PET-OMAD-S (machine-learned potential) gives V₃Ta₃Se₄ (Amm2) (remark: doubtful: it includes the strain energy of another functional's geometry) an energy of mixing ΔE_mix (reference states: Ta₃Se₂ and V₃Se₂, both in space group I4/mmm) of 32.07 meV/atom.